{"compound": "Sn3Te2Se", "space_group": "R32", "method": "HISS", "lowest zone-center optical phonon frequency (negative if imaginary) [cm^-1]": -115.3}
{"compound": "Ta-Rh-Co-Zn compound TaRhCoZn", "space_group": "I-4m2", "system": "at 20 GPa", "method": "DFT (PBEsol)", "lowest zone-center optical phonon frequency (negative if imaginary) [cm^-1]": 167.8}
{"compound": "In3Al2As5", "space_group": "R3m", "system": "at 3 GPa", "method": "DFT (r2SCAN)", "lowest zone-center optical phonon frequency (negative if imaginary) [cm^-1]": 33.66}
{"compound": "W-Pt-Ag compound WPtAg", "space_group": "P4/nmm", "system": "+2.4% biaxial strain in the (001) plane, other dimensions held", "method": "DFT (r2SCAN)", "lowest zone-center optical phonon frequency (negative if imaginary) [cm^-1]": 20.98}
{"compound": "YAgTe2 (yttrium silver telluride)", "space_group": "P212121", "method": "DFT (r2SCAN)", "lowest zone-center optical phonon frequency (negative if imaginary) [cm^-1]": 29.08}
{"compound": "La2CuSi", "space_group": "Fm-3m", "method": "BLYP", "lowest zone-center optical phonon frequency (negative if imaginary) [cm^-1]": 64.07}
{"compound": "AlS (aluminum sulfide)", "space_group": "P63/mmc", "system": "at 6 GPa", "method": "HSE06+D3", "lowest zone-center optical phonon frequency (negative if imaginary) [cm^-1]": 49.51}
{"compound": "Ti2WNbC4", "space_group": "P4mm", "method": "DFT (PBEsol)", "lowest zone-center optical phonon frequency (negative if imaginary) [cm^-1]": 131.6}